Computed values

## Cu (Fm-3m), randomly placed Hf atoms on Cu sites, 12.0 per 100 lattice sites
DFT (PBEsol) results
density of states at the Fermi level: 0.41 states/(eV atom)

## IrAl (Pm-3m), Si randomly substituted for Al, 11.8 defects per 100 lattice sites, i.e. 24% of the Al sublattice
r2SCAN on PBEsol geometries results
remark: a cell changed shape, which a film might not allow
density of states at the Fermi level: 0.22 states/(eV atom)

## OsAl (Pm-3m), free-standing wire, 1.17 nm across and running along [100],, modeled as a periodic Al12Os12 cell of 24 atoms
PBEsol + non-self-consistent spin-orbit coupling on rescaled r2SCAN geometries results
remark: functionals differ widely on its moments; run without spin, though it may be magnetic
density of states at the Fermi level: 0.770 states/(eV atom)

## iridium (Ir) (Fm-3m), Ge randomly substituted for Ir, defect-to-lattice-site ratio 5.8:100
DFT (PBEsol) results
density of states at the Fermi level: 0.89 states/(eV atom)

## cobalt monosilicide (CoSi) (P213), randomly located nitrogen interstitial defects (N_i), defect-to-lattice-site ratio 3.1:100, initial spin moments aligned parallel
r2SCAN on PBEsol geometries results
remark: this functional tends to overestimate metals' moments
density of states at the Fermi level: 0.21 states/(eV atom)

## NbP (I41md), free-standing 0.66 nm thick (112) film, 6 atomic layers, unlike faces with the top one Nb-terminated, with 3.4 N atoms/nm² adsorbed in an ordered layer on the top face
RPBE on rescaled r2SCAN geometries results
remark: functionals differ widely on its moments
Fermi-level DOS normalized per conductor atom: 0.653 states/(eV atom)

## TaC (Fm-3m), free-standing 1.27 nm diameter [110] nanowire, 36 atoms per repeat, as Ta18C18
PBEsol on rescaled r2SCAN geometries results
remark: functionals differ widely on its moments; its moments gain little, and may vanish with more k-points
density of states at the Fermi level: 0.417 states/(eV atom)

## Os2Al3 (I4/mmm), free-standing wire, 0.63 nm across and running along [110],, modeled as a periodic Al6Os4 cell of 10 atoms
PBEsol + non-self-consistent spin-orbit coupling on rescaled r2SCAN geometries results
remark: functionals differ widely on its moments
density of states at the Fermi level: 0.745 states/(eV atom)

## tantalum (Ta) (Im-3m), Mg randomly substituted for Ta, defect-to-lattice-site ratio 12.0:100
LDA on PBEsol geometries results
density of states at the Fermi level: 1.1 states/(eV atom)

## Al3Ir (P63/mmc), free-standing wire, 0.6 nm across and running along [2-1-10],, modeled as a periodic Al6Ir2 cell of 8 atoms
PBEsol on rescaled r2SCAN geometries results
density of states at the Fermi level: 0.314 states/(eV atom)

## Al3Ti (I4/mmm), antisite disorder, D022 structure, long-range order parameter 0.50, where 1 is ordered and 0 random, begun with parallel moments
r2SCAN on PBEsol geometries results
remark: a cell changed shape, which a film might not allow; this functional tends to overestimate metals' moments; relaxed without spin
density of states at the Fermi level: 0.51 states/(eV atom)
total energy per atom referenced to the perfect lattice: 0.176 eV atom⁻¹

## Sc2Al (P63/mmc), site-exchange disorder, chemical long-range order 0.01 on a scale from 0 for random to 1 for ordered
r2SCAN on PBEsol geometries results
remark: the lattice partly rebuilt itself on relaxing; a cell changed shape, which a film might not allow
density of states at the Fermi level: 1.0 states/(eV atom)
total energy per atom referenced to the perfect lattice: 0.175 eV atom⁻¹